When Ag at a substitutional site in tungsten (space group Im-3m, no. 229) is calculated with RPBE (remark: the same calculation in PBEsol missed its lab check), the diagonal component of the isotropic elastic dipole tensor, P11 = P22 = P33 (positive for lattice expansion) is 2.5 eV.

We ran HSE on a complex of substitutional N on the O site and substitutional Sn on the Ga site in IGZO (space group P2/m, no. 10) (ordered cations, ground-state configuration in each charge state) (remark: the supercell may bias an open shell's anisotropy; its two charges lie on unlike sites or axes; not checked against measurements) and found that its Fermi level above EV at which the stable charge state changes between +1 and 0, for a hydrostatic volume change of -1.5% is 1.304 eV, its Fermi level above EV at which the stable charge state changes between +1 and 0, for a hydrostatic volume change of +1.5% is 1.381 eV, its CTL (+1/0) referenced to the valence band edge, -2% in-plane biaxial strain on (001) is 1.447 eV, its CTL (+1/0) referenced to the valence band edge, +2% in-plane biaxial strain on (001) is 1.253 eV, its (+1/0) charge transition level above the VBM at -1% strain under uniaxial stress along [100] is 1.346 eV and its (+1/0) charge transition level above the VBM at +1% strain under uniaxial stress along [100] is 1.340 eV.

When the gas-phase reaction VCl3(NMe2) → VCl3 + NMe2 is calculated with a collision-limit estimate on r²SCAN-D4//PBE0-D3(BJ) (remark: not checked against measurements), the upper-bound log10 k(p→∞) at 200 °C, with k in s⁻¹ is -12.0, the upper-bound log10 k(p→∞) at 300 °C, with k in s⁻¹ is -6.6 and the upper-bound log10 k(p→∞) at 400 °C, with k in s⁻¹ is -2.8.

We ran r²SCAN+rVV10 on an isolated slab with 10 metal-atom layers built from bulk ferroelectric Pca21 ZrO2 in the (011) orientation (bare slab, polar direction along c, face labels follow the polarization of the bulk-truncated structure) (remark: not checked against measurements; the film left that phase as it relaxed, and what it became depends on the search) and found that its cation interlayer distance d_1,2, counted from the positive polar face is 1.135 Å, its cation interlayer distance d_2,3, counted from the positive polar face is 2.503 Å, its cation interlayer distance d_3,4, counted from the positive polar face is 1.296 Å, its cation interlayer distance d_4,5, counted from the positive polar face is 2.373 Å, its cation interlayer distance d_5,6, counted from the positive polar face is 1.339 Å and its cation interlayer distance d_6,7, counted from the positive polar face is 2.372 Å.